Task: estimate the HSE06 result for Ge4As2Te7 in R-3m, No. 166.
Answer: calculated band gap 0.32 eV

Q: What does r²SCAN+rVV10 give for CsCuTiSeS2 in C2221, No. 20?
A: The calculated band gap is 1.39 eV.

Q: What does HSEsol give for MgHg2Cd8TcS12 in P1, No. 1?
A: The calculated band gap is 1.23 eV.

Task: estimate the HSE06 result for ThGe in I41md, No. 109.
Answer: calculated band gap 0.00 eV

Task: estimate the HSE06 result for Y2Po3 in Fddd, No. 70.
Answer: calculated band gap 0.94 eV

Q: What does r2SCAN give for Ba2CdO3 in Cmc21?
A: The calculated band gap is 2.10 eV.

Q: What does G0W0 with spin-orbit coupling give for Ca2SnO4 in Pbam, No. 55?
A: The calculated band gap is 5.17 eV.
Experiment gives it a band gap of 5.05 eV.

Q: What does an optimally tuned hybrid with spin-orbit coupling give for Mg2In4SeS7 in Cm, No. 8?
A: The calculated band gap is 2.11 eV.

Task: estimate the r²SCAN+rVV10 result for Mg(BF4)2 in P-3m1, No. 164.
Answer: calculated band gap 9.29 eV

Task: estimate the HSE06 result for Sb4Si3O12 in I-43d, No. 220.
Answer: calculated band gap 5.35 eV

Task: estimate the HSE06 result for Cs4TiO4 in P21/c.
Answer: calculated band gap 4.42 eV

Q: What does r2SCAN give for Ag11V12IF72 in P2/m, No. 10?
A: The calculated band gap is 0.72 eV.

Task: estimate the DD-r²SCANH with spin-orbit coupling result for ZrTaRu2SbTe in P-4m2.
Answer: calculated band gap 0.81 eV

Q: What does HSE06 give for Ac2MgTiO6 in R-3, No. 148?
A: The calculated band gap is 4.91 eV.

Task: estimate the HSE06 result for CuGa2O3(OH) in Pmn21, No. 31.
Answer: calculated band gap 2.82 eV

Task: estimate the HSE06 result for KMg2PTe in C2/m, No. 12.
Answer: calculated band gap 2.80 eV

Q: What does r2SCAN give for Pt2Tl3Sn in Pn-3m?
A: The calculated band gap is 0.00 eV.

Q: What does HSE06 give for Y7Ni4Sb3Te6 in P31m, No. 157?
A: The calculated band gap is 0.45 eV.

Q: What does HSE06 give for Ba6Mg2Sb2Te5 in R-3m, No. 166?
A: The calculated band gap is 1.62 eV.

Task: estimate the HSE06 result for MgRh2S4 in Fd-3m, No. 227.
Answer: calculated band gap 2.15 eV

Q: What does HSE06 give for Pr11Bi2V6O28(AsO4)5 in C2 (remark: 4f levels left out)?
A: The calculated band gap is 3.47 eV.

Task: estimate the HSE06 result for SrTa2O6 in Aea2, No. 41.
Answer: calculated band gap 6.01 eV
Experimentally, SrTa2O6 (phase not stated) has a band gap of 4.4 eV (powder).

Task: estimate the r²SCANh result for RhTa7Nb7ReO40 in Cm.
Answer: calculated band gap 2.64 eV

Task: estimate the r2SCAN result for In2(CN2)3 in C2/m, No. 12.
Answer: calculated band gap 2.79 eV